{"formula": "(100)-oriented AlScYN3 surface", "sg": "C2/m", "case": "9.6 Å film", "xc": "PET-OMat-S (machine-learned potential)", "surface energy [J/m²]": 1.82}
{"formula": "CaLaAlO4", "sg": "I4mm", "case": "(100) surface, 7.4 Å film", "xc": "DFT (r2SCAN)", "surface energy [J/m²]": 1.36}
{"formula": "(001)-oriented TiGeSi surface", "sg": "C2/c", "case": "6.5 Å film", "xc": "DFT-PBE", "remark": "doubtful: it includes the strain energy of another functional's geometry", "surface energy [J/m²]": 1.65}
{"formula": "(11-20)-oriented Zn2Ca2S3Se surface", "sg": "P3m1", "case": "6.3 Å film", "xc": "DFT-PBE", "surface energy [J/m²]": 0.34}
{"formula": "(001)-oriented monoclinic lanthanum orthotantalate surface", "case": "7.6 Å film", "xc": "DFT-PBE", "remark": "doubtful: it includes the strain energy of another functional's geometry", "surface energy [J/m²]": 0.80}
{"formula": "hafnium(III) nitride (HfN)", "sg": "P63/mmc", "case": "(10-10) surface plane, 8.1 Å film", "xc": "CHGNet 0.3.0 (machine-learned potential)", "surface energy [J/m²]": 1.03}
{"formula": "(11-20)-oriented h-BN-type magnesium monoxide surface", "case": "7.0 Å film", "xc": "PET-OMAD-S (machine-learned potential)", "surface energy [J/m²]": 1.27, "experimental value": "MgO (Fm-3m): mean surface energy = 1 J/m² (298 K)"}
{"formula": "(001)-oriented C49 hafnium disilicide surface", "case": "5.5 Å film", "xc": "PET-OMat-S (machine-learned potential)", "surface energy [J/m²]": 1.61}
{"formula": "cadmium diphosphide (CdP2)", "sg": "Pna21", "case": "(010) surface plane, 11.0 Å film", "xc": "PBE+D3(BJ)", "remark": "doubtful: it includes the strain energy of another functional's geometry", "surface energy [J/m²]": 0.90}
{"formula": "MgZnO2", "sg": "Cmmm", "case": "(010) surface, 7.9 Å film", "xc": "PET-OMat-S (machine-learned potential)", "surface energy [J/m²]": 2.93}
{"formula": "(010)-oriented Al4TaTi surface", "sg": "Amm2", "case": "3.9 Å film", "xc": "DFT-PBEsol", "remark": "doubtful: it includes the strain energy of another functional's geometry", "surface energy [J/m²]": 2.11}
{"formula": "(110)-oriented InScN2 surface", "sg": "P4/mmm", "case": "6.8 Å film", "xc": "DFT-PBE", "remark": "doubtful: it includes the strain energy of another functional's geometry", "surface energy [J/m²]": 0.83}
{"formula": "(111)-oriented L12 Ru3Nb surface", "sg": "Pm-3m", "case": "11.2 Å film", "xc": "DFT-PBE", "surface energy [J/m²]": 2.25}
{"formula": "gallium mononitride (GaN)", "case": "(10-10) surface plane, 8.3 Å film", "xc": "PET-MAD-S 1.6 (machine-learned potential)", "surface energy [J/m²]": 1.83}
{"formula": "(110)-oriented L10 GaMn surface", "sg": "P4/mmm", "case": "15.3 Å film", "xc": "revPBE", "remark": "doubtful: it includes the strain energy of another functional's geometry", "surface energy [J/m²]": 1.18}
{"formula": "rock-salt BaSe", "sg": "Fm-3m", "case": "(001) surface, 13.3 Å film", "xc": "SevenNet-0 (machine-learned potential)", "surface energy [J/m²]": 0.24}
{"formula": "(010)-oriented SnSi2CGe2 surface", "sg": "Imm2", "case": "7.8 Å film", "xc": "DFT-PBE", "surface energy [J/m²]": 0.92}
{"formula": "(110)-oriented TaZrC2 surface", "sg": "P4/mmm", "case": "4.6 Å film", "xc": "DFT (r2SCAN)", "remark": "doubtful: it includes the strain energy of another functional's geometry", "surface energy [J/m²]": 1.75}
{"formula": "nickel disilicide (NiSi2)", "sg": "Fm-3m", "case": "(111) surface plane, 18.9 Å film", "xc": "DFT (LDA)", "remark": "doubtful: it includes the strain energy of another functional's geometry", "surface energy [J/m²]": 1.30}
{"formula": "(010)-oriented MoVLi2O4 surface", "sg": "C2/m", "case": "5.5 Å film", "xc": "DFT-PBEsol", "surface energy [J/m²]": 1.44}
{"formula": "(10-10)-oriented AgLi surface", "sg": "P63/mmc", "case": "7.6 Å film", "xc": "DFT-PBE", "surface energy [J/m²]": 0.65}
{"formula": "(100)-oriented NbTiO4 surface", "sg": "Cmmm", "case": "9.9 Å film", "xc": "PET-OMat-S (machine-learned potential)", "surface energy [J/m²]": 0.78}
{"formula": "(110)-oriented Heusler Co2MnSi surface", "sg": "Fm-3m", "case": "5.9 Å film", "xc": "r2SCAN+rVV10", "remark": "doubtful: it includes the strain energy of another functional's geometry", "surface energy [J/m²]": 2.82}
{"formula": "(010)-oriented Zr2SiGe surface", "sg": "Pmn21", "case": "21.0 Å film", "xc": "DFT (r2SCAN)", "remark": "doubtful: it includes the strain energy of another functional's geometry", "surface energy [J/m²]": 2.19}